DFT results

At the r²SCAN level, Cs₂Be₂(SO₄)₃ (#44) shows a mean atomic volume of 17.3 Å³/atom.
At the PBE level, Ba2Eu2Hf3O10 (I4/mmm) shows a highest magnetic moment on any atom of 6.58 μB, a volume magnetization μ_0M of 0.64 T and an energy by which FM order is favored over the best competing order of 0.0 meV per magnetic atom.
At the HSE06 level, CsCd₃ScS₅ (#160) shows a calculated E_gap of 2.68 eV.
According to r²SCAN+U, NiFeReO₆ (#102) has a magnetization M of 0.33 μB/atom.
According to r²SCAN, EuRu₂Si₂ (#139) has a magnetization M of 1.40 μB/atom.
According to r²SCAN+rVV10, NiSe₂I₂Br₄ (#2) has a crystal density of 4.55 g cm⁻³, a formation energy with respect to competing phases of 103 meV/atom and a cohesion energy of 2.30 eV atom⁻¹.
At the r²SCAN+rVV10 level, Pb3Mn2Ru2O12 (P-4m2) shows a heat of formation of -1.38 eV atom⁻¹.
According to an optimally tuned hybrid (PBE-based), Na₄SiO₄ (sodium orthosilicate) (#2) has a calculated E_g^dir − E_g (optimally tuned hybrid) of 0.10 eV, a short-range HFX fraction α_SR (tuned) of 35.9 % and a spread of the Wannier function used for tuning of 2.19 Å².
According to PBE, SrMgSiSe₄ (#40) has a crystal density of 3.90 g cm⁻³, a formation energy with respect to competing phases of -12 meV/atom and a cohesion energy of 3.76 eV atom⁻¹.
At the vdW-DF-cx level, Sm2(OH)3F3 (P-6) shows a mean atomic volume of 10.9 Å³/atom.
At the r²SCAN level, dhcp FeH (P63/mmc) shows a mean atomic volume of 6.8 Å³/atom.
At the r²SCAN level, CaEu₄N₃ (#12) shows a crystal density of 6.66 g cm⁻³, a formation energy with respect to competing phases of 34 meV/atom, a cohesion energy of 4.10 eV atom⁻¹ and a Fermi-level density of states of 1.16 per eV per atom.
At the r²SCAN level, V₂CrB₆ (#191) shows a mean atomic volume of 7.8 Å³/atom.
At the r²SCAN level, ZnInON (Pmn21) shows a magnetization M of 0.00 μB/atom.
At the r²SCAN+U level, Sm₂MnSbO₇ (#74) (remark: 4f moments left out; the magnetic order is undecided) shows a magnetization M of 0.00 μB/atom.
According to r²SCAN+U, Fe₂P₂O₇ (ferrous pyrophosphate) (#31) has a magnetization M of 0.00 μB/atom.